Q: What does HSE06-D3(BJ)//r²SCAN+rVV10 give for the reaction [C7H5O2]* + Hf(NMe2)4 → NMe2* + [C7H5O2]Hf(NMe2)3* (Hf(NMe2)4 = tetrakis(dimethylamido)hafnium) at a full inhibitor layer of benzoic acid (bound by PhCOOH + OH* → C7H5O2* + H2O; 5.0 per nm²) on amorphous HfO2 with 6.7 OH per 100 Å² of surface (1.19 nm² supercell) (remark: not checked against measurements; from a constrained structure, not a true saddle; one patch of a glass that a learned potential made)?
A: The saddle-point energy relative to the isolated reactants is 5.94 eV and the activation barrier relative to the adsorbed state is 6.73 eV.

Task: estimate the r²SCAN+rVV10 result for the reaction RuCpEt(CO)2 → C9H9O2Ru* + H* (by C-H scission; RuCpEt(CO)2 = dicarbonyl(cyclopentadienyl)(ethyl)ruthenium) on amorphous-like RuO2 layer on Ru(0001) with 3.8 surface OH per nm² (modelling Ru's native oxide) (1.57 nm² supercell) (remark: one patch of a glass that a learned potential made).
Answer: d_H-O (new bond, product state) 0.98 Å

Task: estimate the rev-vdW-DF2//r²SCAN+rVV10 result for tetrakis(dimethylamido)zirconium adsorbed on a full inhibitor layer of butanethiol (bound by BuSH + OH* → C4H9S* + H2O; 3.0 per nm²), less one molecule per cell, on hydroxylated monoclinic ZrO2(-111), with 4.5 bridging OH per nm² (1.33 nm² cell) (remark: not checked against measurements; it binds more strongly between the inhibitors).
Answer: adsorption energy for molecular (undissociated) adsorption, negative if favorable -1.17 eV

Task: estimate the transition-state theory on rev-vdW-DF2//r²SCAN+rVV10 result for the reaction N-H* + HfCp(NMe2)3 → N-Hf(C5H5)(NMe2)2* + HNMe2 (HfCp(NMe2)3 = (cyclopentadienyl)tris(dimethylamido)hafnium) on (101)-oriented α-cristobalite SiO2 capped with 4.9 NH2 per nm² of surface (lateral cell area 1.63 nm², under 10 Pa of gas) (remark: this method missed its lab check on sticking probabilities; the slab has a lower form; the surface is metastable, as it has a lower form).
Answer: Arrhenius E_a of the reaction from the adsorbed state at 250 °C 0.50 eV, log10(k/s⁻¹) from the adsorbed state at 250 °C 5.9, log10 of the reverse rate constant in s⁻¹ at 250 °C 10.2 and log10 of the reaction probability at 250 °C -6.6

Task: estimate the optB88-vdW//r²SCAN+rVV10 result for the reaction Ru(tmm)(CO)3 → Ru(tmm)(CO)2* + CO* (Ru(tmm)(CO)3 = tricarbonyl(trimethylenemethane)ruthenium) at a full inhibitor layer of 1,3-diisopropylimidazol-2-ylidene (bound by IiPr → IiPr*; 1.3 per nm²), less one molecule per cell, on bare Cu(111) (1.48 nm² cell) (remark: not checked against measurements).
Answer: saddle-point energy relative to the isolated reactants -0.31 eV, activation barrier relative to the adsorbed state 0.24 eV, shift of the transition-state energy by the inhibitor, inhibited less uninhibited surface, each at its best site -0.27 eV and reaction energy from the separated reactants to the adsorbed products -1.32 eV

Q: What does r²SCAN+rVV10 give for the reaction [C5H8N]* + Ru(tmm)(CO)3 → [C5H8N]Ru(tmm)(CO)2* + CO (Ru(tmm)(CO)3 = tricarbonyl(trimethylenemethane)ruthenium) at a full inhibitor layer of pentanenitrile (bound by BuCN → C5H8N* + ½ H2; 2.8 per nm²) on pristine (100) surface of TiN (1.78 nm² supercell)?
A: The atoms-in-molecules (AIM) charge of the reacting N atom at the transition state is -1.43 e, the atoms-in-molecules (AIM) charge of the reacting Ru atom at the transition state is 0.84 e and the atoms-in-molecules (AIM) charge of the reacting C atom at the transition state is 1.13 e.

Q: What does r²SCAN+rVV10 give for the reaction O-H* + Hf(NMe2)4 → O-Hf(NMe2)3* + HNMe2 (Hf(NMe2)4 = tetrakis(dimethylamido)hafnium) at a full inhibitor layer of butanethiol (bound by BuSH + OH* → C4H9S* + H2O; 5.8 per nm²) on hydroxylated h-La2O3(0001) with 10.0 OH nm⁻² (1.20 nm² supercell) (remark: not checked against measurements; from a constrained structure, not a true saddle; the slab has a lower form; the surface has many forms, and lower ones may exist)?
A: The saddle-point energy relative to the isolated reactants is 10.18 eV, the activation barrier relative to the adsorbed state is 10.81 eV and the shift of the transition-state energy by the inhibitor, inhibited less uninhibited surface, each at its best site is 11.91 eV.

Q: What does r²SCAN+rVV10 give for the reaction Si-H* + GeCl4 → Si-Cl* + GeHCl3 on Si(110), with one H on each top Si atom (1.25 nm² cell) (remark: this method missed its lab check on barriers)?
A: The activation barrier relative to the adsorbed state is 1.75 eV and the saddle-point energy relative to the isolated reactants is 1.44 eV.

Q: What does transition-state theory on r²SCAN+rVV10 give for the reaction Ru(tmm)(CO)3 → C7H5O3Ru* + H* (by C-H scission; Ru(tmm)(CO)3 = tricarbonyl(trimethylenemethane)ruthenium) at a full inhibitor layer of p-toluidine (bound by toluidine → C7H8N* + ½ H2; 1.9 per nm²) on clean (0001) facet of Ru (lateral cell area 1.57 nm², under 10 Pa of gas) (remark: not checked against measurements; the inhibitors move aside, over an unknown barrier; with estimated vibrations)?
A: The Arrhenius E_a of the reaction from the adsorbed state at 250 °C is 1.18 eV, the log10 A (s⁻¹), reaction from the adsorbed state, 250 °C is 12.5, the log10(k/s⁻¹) from the adsorbed state at 250 °C is 1.1 and the log10 of the reaction probability at 250 °C is -11.8.

Q: What does transition-state theory on r²SCAN+rVV10 give for the reaction O-[C6H11]* + HfCl4 → O-HfCl3* + [C6H11]Cl* at a full inhibitor layer of 3-hexyne (bound by hexyne + H* → C6H11*; 2.8 per nm²), less one molecule per cell, on w-CoO(0001) with a bridging OH density of 5.7 × 10¹⁴ cm⁻² (Co native oxide model) (lateral cell area 1.40 nm², under 10 Pa of gas) (remark: not checked against measurements; an unconfirmed saddle; with estimated vibrations)?
A: The log10 A (s⁻¹), reaction from the adsorbed state, 250 °C is 13.1 and the log10(k/s⁻¹) from the adsorbed state at 250 °C is -16.0.

Task: estimate the transition-state theory on rev-vdW-DF2//r²SCAN+rVV10 result for the reaction [O]* + Ru(tmm)(CO)3 → [O]Ru(tmm)(CO)2* + CO (Ru(tmm)(CO)3 = tricarbonyl(trimethylenemethane)ruthenium) at a full inhibitor layer of acetic acid (bound by AcOH → C2H3O* + O* + ½ H2; 3.9 per nm²), less one molecule per cell, on bare Mo(110) (1.54 nm² cell, gas at 10 Pa) (remark: not checked against measurements; from a constrained structure, not a true saddle; the top may be a constrained point on the way into the layer; with estimated vibrations).
Answer: log10(k/s⁻¹) from the adsorbed state at 250 °C 9.7, log10 of the reverse rate constant in s⁻¹ at 250 °C 6.0 and log₁₀ of the forward reaction rate per surface site (s⁻¹) at 250 °C, back reaction ignored -0.4

Task: estimate the transition-state theory on optB88-vdW//r²SCAN+rVV10 result for Mo(CO)6 adsorbed on a full inhibitor layer of octylphosphonic acid (bound by OctPO3H2 → OctPO3H2*; 4.5 per nm²) on amorphous Al2O3 with 7.2 OH per 100 Å² of surface (lateral cell area 1.11 nm², under 10 Pa of gas) (remark: not checked against measurements; one patch of a glass that a learned potential made; the reference layer relaxed to a lower form; the slab has a lower form; with estimated vibrations).
Answer: log10 of the equilibrium fractional coverage by the intact molecule at 250 °C, ignoring reactions -6.8

Task: estimate the transition-state theory on HSE06-D3(BJ)//r²SCAN+rVV10 result for the reaction Ru(tmm)(CO)3 → Ru(tmm)(CO)2* + CO (Ru(tmm)(CO)3 = tricarbonyl(trimethylenemethane)ruthenium) at a full inhibitor layer of 3-hexyne (bound by hexyne + H* → C6H11*; 2.7 per nm²), less one molecule per cell, on amorphous WO3 with 4.1 OH per nm² (a model of tungsten's native oxide) (1.46 nm² cell, gas at 10 Pa) (remark: not checked against measurements; from a constrained structure, not a true saddle; one patch of a glass that a learned potential made; with estimated vibrations).
Answer: log10 of the net rate per site in s⁻¹ at 150 °C, for this reaction in the absence of competing ones -18.2, log10 of the net rate per site in s⁻¹ at 250 °C, for this reaction in the absence of competing ones -14.8 and log10 of the net rate per site in s⁻¹ at 350 °C, for this reaction in the absence of competing ones -12.5

Task: estimate the transition-state theory on rev-vdW-DF2//r²SCAN+rVV10 result for the reaction Ru(dmbd)(CO)2* + H2 → Ru(dmbd)(CO)2(H2) (which leaves the surface) on amorphous MoO3 with 4.1 OH per nm² (a model of molybdenum's native oxide), carrying the product of Ru(dmbd)(CO)3 → Ru(dmbd)(CO)2* + CO (lateral cell area 1.46 nm², under 10 Pa of gas) (remark: not checked against measurements; a lower path may exist; a spin crossing wasn't calculated; a structure isn't fully relaxed; its electronic state is in doubt; no saddle was found; one patch of a glass that a learned potential made; the precursor's own reaction is doubtful).
Answer: log10 of the net rate per site in s⁻¹ at 150 °C, for this reaction in the absence of competing ones -6.9, log10 of the net rate per site in s⁻¹ at 250 °C, for this reaction in the absence of competing ones -4.1, log10 of the net rate per site in s⁻¹ at 350 °C, for this reaction in the absence of competing ones -2.3 and log10 of the net rate per site in s⁻¹ at 450 °C, for this reaction in the absence of competing ones -1.0

Task: estimate the transition-state theory on r²SCAN+rVV10 result for the reaction HfCp(NMe2)3 → C11H22HfN3* + H* (by C-H scission; HfCp(NMe2)3 = (cyclopentadienyl)tris(dimethylamido)hafnium) at a full inhibitor layer of hexanethiol (bound by HexSH → C6H13S* + ½ H2; 6.1 per nm²) on bare W(110) (1.48 nm² cell, gas at 10 Pa) (remark: not checked against measurements; from a constrained structure, not a true saddle; other bonds change too; the inhibitors move aside, over an unknown barrier; with estimated vibrations).
Answer: log10(k/s⁻¹) from the adsorbed state at 250 °C -100.8

Q: What does transition-state theory on rev-vdW-DF2//r²SCAN+rVV10 give for the reaction [C6H6N]* + Hf(NMe2)4 → NMe2* + [C6H6N]Hf(NMe2)3* (Hf(NMe2)4 = tetrakis(dimethylamido)hafnium) at a full inhibitor layer of aniline (bound by aniline → C6H6N* + ½ H2; 3.9 per nm²), less one molecule per cell, on bare TaN(100) (cubic, distorted) (lateral cell area 1.54 nm², under 10 Pa of gas) (remark: not checked against measurements; an upper limit; from a constrained structure, not a true saddle; its electronic state is in doubt; the final products' energy is unknown; the ideal slab's distortion is peculiar to this cell; the true top may be higher; with estimated vibrations)?
A: The log10 of the net rate per site in s⁻¹ at 150 °C, for this reaction in the absence of competing ones is -33.2, the log10 of the net rate per site in s⁻¹ at 250 °C, for this reaction in the absence of competing ones is -28.6 and the log10 of the net rate per site in s⁻¹ at 350 °C, for this reaction in the absence of competing ones is -25.3.

Q: What does transition-state theory on optB88-vdW//r²SCAN+rVV10 (no better than guessing on published processes) give for the initial uptake of tetraisopropoxohafnium with no inhibitor on bare Cu(111) versus amorphous Ta2O5 with 4.7 OH per nm² (precursor at 10 Pa) (remark: r2SCAN+rVV10 missed its lab check on sticking probabilities; first steps on ideal surfaces, not a film's selectivity; one patch of a glass that a learned potential made; the slab has a lower form; this approach missed its lab check on selectivity; uptake on Cu(111) may be too high; uptake on Ta2O5 may be too high)?
A: The log10[uptake rate on Cu(111) / uptake rate on Ta2O5] at 250 °C is -0.1 and the log10[uptake rate on Cu(111) / uptake rate on Ta2O5] at 350 °C is -0.8.

Q: What does r²SCAN+rVV10 give for the reaction O-H* + Ru(PhEt)(Et-chd) → O-Ru(Et-chd)(PhEt·H)* (Ru(PhEt)(Et-chd) = (1-ethyl-1,4-cyclohexadiene)(ethylbenzene)ruthenium) on a-Si2N2O with mixed termination (1.7 NH2 + 3.4 OH + 3.4 NH per nm²) (1.18 nm² supercell) (remark: this method missed its lab check on barriers; a higher saddle may lie on the way; a lower path may exist; an unconfirmed saddle; crowded by its periodic images; its edge-sharing tetrahedra may be unusually reactive; one patch of a glass that a learned potential made; the slab has a lower form)?
A: The activation barrier relative to the adsorbed state is 1.52 eV and the saddle-point energy relative to the isolated reactants is 0.53 eV.

Task: estimate the transition-state theory on rev-vdW-DF2//r²SCAN+rVV10 result for the reaction MoF6 → MoF5* + F* on bare CoSi2(111), ending in a Si-Co-Si trilayer (1.10 nm² cell, gas at 10 Pa) (remark: this method missed its lab check on sticking probabilities; a higher saddle may lie on the way; a lower path may exist; a structure isn't fully relaxed; other bonds change too; the saddle covers only part of the step; the saddle may be that of another motion).
Answer: log10 of the reverse rate constant in s⁻¹ at 250 °C 4.1

Task: estimate the HSE06-D3(BJ)//r²SCAN+rVV10 result for aniline adsorbed on H/Ge(100)-(2×1) at one H per dimer atom (1.28 nm² supercell) (remark: not checked against measurements).
Answer: adsorption energy for molecular (undissociated) adsorption, negative if favorable -0.50 eV

Task: estimate the optB88-vdW//r²SCAN+rVV10 result for the reaction butanal → butanal* (bound by its C and its O, with one of the surface's OH pulled off it and onto the C) on Cu2O(100) with 5.6 bridging OH per nm² (a model of copper's native oxide) (1.43 nm² cell) (remark: not checked against measurements).
Answer: reaction energy from the separated reactants to the adsorbed products -0.82 eV

Q: What does transition-state theory on rev-vdW-DF2//r²SCAN+rVV10 (no better than guessing on published processes) give for the initial uptake of dimethylbis(methylcyclopentadienyl)hafnium with no inhibitor on pair of bare Mo(110) and, as its reference, amorphous SiO2 with 4.1 OH/nm² (precursor pressure of 10 Pa) (remark: this method missed its lab check on sticking probabilities; first steps on ideal surfaces, not a film's selectivity; one patch of a glass that a learned potential made; the slab has a lower form; this approach missed its lab check on selectivity; uptake on Mo(110) may be too high)?
A: The log10[uptake rate on Mo(110) / uptake rate on SiO2] at 150 °C is 1.4, the log10[uptake rate on Mo(110) / uptake rate on SiO2] at 250 °C is 2.3 and the log10[uptake rate on Mo(110) / uptake rate on SiO2] at 350 °C is 2.9.

Q: What does HSE06-D3(BJ)//r²SCAN+rVV10 give for bis(ethylbenzene)molybdenum adsorbed on β-Si3N4(0001) surface with OH and NH densities of 6.0 and 6.0 nm⁻², respectively (1.50 nm² supercell) (remark: not checked against measurements; the slab has a lower form)?
A: The adsorption energy for molecular (undissociated) adsorption, negative if favorable is -0.99 eV.

Q: What does HSE06-D3(BJ)//r²SCAN+rVV10 give for tricarbonyl(trimethylenemethane)ruthenium adsorbed on GaN(0001) with 75% of the surface Ga atoms bearing OH and 25% bearing H2O (1.05 nm² supercell) (remark: not checked against measurements; the polar slab has an unscreened field; the slab has a lower form)?
A: The adsorption energy for molecular (undissociated) adsorption, negative if favorable is -0.53 eV.

Q: What does r²SCAN+rVV10 give for the reaction C4H9S* + H2O → BuSH + OH* at a full inhibitor layer of butanethiol (bound by BuSH → C4H9S* + ½ H2; 5.4 per nm²) on clean (111) facet of Pt (1.67 nm² supercell) (remark: the reference surface relaxed to a lower form)?
A: The H–S separation at the saddle point for the bond that forms is 1.42 Å, the d_TS(O–H) of the bond cleaved in the reaction is 1.73 Å, the S-Pt interatomic distance at the TS geometry (shorter of two bonds broken in the reaction) is 2.44 Å, the sulfur–platinum distance in the transition state for the longer of the two such bonds broken in the reaction is 2.99 Å, the lower bound on ν_imag of the transition state is 166 1/cm and the ZPE(TS) − ZPE(separated reactants) is -0.01 eV.